According to ωB97X-D3(BJ), gaseous Mo(PhEt)(CO)2⁻ (doublet, anion of: dicarbonyl(ethylbenzene)molybdenum) has a zero-point vibrational energy (ZPVE) of 4.721 eV.
At the ωB97X-D3(BJ) level, gaseous BCl2(StBu)⁻ (doublet, anion of: (tert-butanethiolato)dichloroborane) shows a zero-point vibrational energy (ZPVE) of 3.513 eV.
At the ωB97X-D3(BJ) level, gaseous ZrHF2⁻ (singlet, anion of: difluorohydridozirconium) shows a zero-point vibrational energy (ZPVE) of 0.206 eV.
At the ωB97X-D3(BJ) level, gaseous W(NtBu)(NMe2)2 (name: (tert-butylimido)bis(dimethylamido)tungsten) shows a zero-point vibrational energy (ZPVE) of 7.954 eV.
At the ωB97X-D3(BJ) level, gaseous SiH(NsBu2)⁺ (doublet, cation of: (di-sec-butylamido)hydridosilicon) shows a zero-point vibrational energy (ZPVE) of 7.117 eV.
At the ωB97X-D3(BJ) level, gaseous BH2(OH2) (name: aquadihydridoboron) (remark: the neutral has a lower form) shows a zero-point vibrational energy (ZPVE) of 1.213 eV, a min. harmonic vib. freq. of 209 cm^-1 and a maximum harmonic wavenumber ν̃_max of 3887 cm^-1.
At the ωB97X-D3(BJ) level, gaseous AlMe3(AsH3) (name: (arsine)trimethylaluminium) shows a zero-point vibrational energy (ZPVE) of 3.574 eV.
According to ωB97X-D3(BJ), gaseous La(SH)2⁻ (singlet, anion of: bis(sulfanyl)lanthanum) (remark: a ground state's spin is unsure) has a zero-point vibrational energy (ZPVE) of 0.449 eV, a min. harmonic vib. freq. of 53 cm^-1 and a maximum harmonic wavenumber ν̃_max of 2621 cm^-1.
At the ωB97X-D3(BJ) level, gaseous SeEtF⁺ (doublet, cation of: ethylfluoroselenium) shows a zero-point vibrational energy (ZPVE) of 1.853 eV.
At the ωB97X-D3(BJ) level, gaseous SF2⁻ (doublet, anion of: sulfur difluoride) shows a zero-point vibrational energy (ZPVE) of 0.063 eV.
At the ωB97X-D3(BJ) level, gaseous AlMe3(OH2) (name: aquatrimethylaluminium) shows a zero-point vibrational energy (ZPVE) of 3.571 eV.
According to ωB97X-D3(BJ), gaseous SiH(NHMe)⁺ (doublet, cation of: hydrido(methylamido)silicon) has a zero-point vibrational energy (ZPVE) of 1.710 eV, a min. harmonic vib. freq. of 188 cm^-1 and a maximum harmonic wavenumber ν̃_max of 3571 cm^-1.
At the ωB97X-D3(BJ) level, gaseous BH3 (name: borane) shows a zero-point vibrational energy (ZPVE) of 0.716 eV.
At the ωB97X-D3(BJ) level, gaseous SiF(NH3)⁻ (triplet, in loosely held pieces, anion of: amminefluorosilicon) shows a zero-point vibrational energy (ZPVE) of 1.024 eV, a min. harmonic vib. freq. of 49 cm^-1 and a maximum harmonic wavenumber ν̃_max of 3596 cm^-1.
At the ωB97X-D3(BJ) level, gaseous SiCp⁻ (singlet, rearranged, anion of: (cyclopentadienyl)silicon) (remark: a ground state's spin is unsure) shows a zero-point vibrational energy (ZPVE) of 2.211 eV.
According to ωB97X-D3(BJ), gaseous Si(OH)(OtBu)2⁺ (singlet, cation of: bis(tert-butoxo)(hydroxo)silicon) has a zero-point vibrational energy (ZPVE) of 7.354 eV.
According to ωB97X-D3(BJ), gaseous (CF3)2CHOH⁺ (doublet, cation of: hexafluoroisopropanol) has a zero-point vibrational energy (ZPVE) of 1.679 eV.
At the ωB97X-D3(BJ) level, gaseous GeCl(NMe2) (name: chloro(dimethylamido)germanium) shows a zero-point vibrational energy (ZPVE) of 2.295 eV.
At the ωB97X-D3(BJ) level, gaseous GeCl3(StBu)⁻ (doublet, anion of: (tert-butanethiolato)trichlorogermane) shows a zero-point vibrational energy (ZPVE) of 3.477 eV.
According to ωB97X-D3(BJ), gaseous CuF(dmap) (name: (1-dimethylamino-2-propoxo)fluorocopper) has a zero-point vibrational energy (ZPVE) of 4.795 eV.
According to ωB97X-D3(BJ), gaseous Pd(PF3)3⁺ (doublet, cation of: tris(trifluorophosphine)palladium) has a zero-point vibrational energy (ZPVE) of 0.877 eV.
According to ωB97X-D3(BJ), gaseous Mo(NtBu)2H⁺ (singlet, cation of: bis(tert-butylimido)hydridomolybdenum) has a zero-point vibrational energy (ZPVE) of 7.172 eV.
At the ωB97X-D3(BJ) level, gaseous SF4⁻ (doublet, anion of: sulfur tetrafluoride) shows a zero-point vibrational energy (ZPVE) of 0.217 eV, a min. harmonic vib. freq. of 147 cm^-1 and a maximum harmonic wavenumber ν̃_max of 581 cm^-1.
At the ωB97X-D3(BJ) level, gaseous CH2FBr⁻ (doublet, in loosely held pieces, anion of: bromofluoromethane) shows a zero-point vibrational energy (ZPVE) of 0.692 eV, a min. harmonic vib. freq. of 46 cm^-1 and a maximum harmonic wavenumber ν̃_max of 3276 cm^-1.
At the ωB97X-D3(BJ) level, gaseous InBr3(PMe3)⁺ (doublet, in loosely held pieces, cation of: tribromo(trimethylphosphine)indium) shows a zero-point vibrational energy (ZPVE) of 3.174 eV.
At the ωB97X-D3(BJ) level, gaseous IrO2H2⁺ (singlet, cation of: dihydridodioxoiridium) shows a zero-point vibrational energy (ZPVE) of 0.609 eV, a min. harmonic vib. freq. of 255 cm^-1 and a maximum harmonic wavenumber ν̃_max of 2367 cm^-1.
According to ωB97X-D3(BJ), gaseous SiF2I2⁺ (doublet, cation of: difluorodiiodosilane) has a zero-point vibrational energy (ZPVE) of 0.226 eV, a min. harmonic vib. freq. of 105 cm^-1 and a maximum harmonic wavenumber ν̃_max of 1064 cm^-1.
According to ωB97X-D3(BJ), gaseous [InI3]2 (name: indium triiodide dimer) has a zero-point vibrational energy (ZPVE) of 0.123 eV, a min. harmonic vib. freq. of 15 cm^-1 and a maximum harmonic wavenumber ν̃_max of 261 cm^-1.
According to ωB97X-D3(BJ), gaseous NbO(OMe)2 (name: dimethoxooxoniobium) has a zero-point vibrational energy (ZPVE) of 2.354 eV.
According to ωB97X-D3(BJ), gaseous LaOCl⁻ (doublet, anion of: chlorooxolanthanum) has a zero-point vibrational energy (ZPVE) of 0.071 eV.
According to ωB97X-D3(BJ), gaseous Ge(O)Me2⁺ (doublet, cation of: dimethyloxogermanium) has a zero-point vibrational energy (ZPVE) of 2.054 eV.
According to ωB97X-D3(BJ), gaseous Mg(OH)2⁻ (doublet, anion of: dihydroxomagnesium) has a zero-point vibrational energy (ZPVE) of 0.661 eV, a min. harmonic vib. freq. of 156 cm^-1 and a maximum harmonic wavenumber ν̃_max of 3938 cm^-1.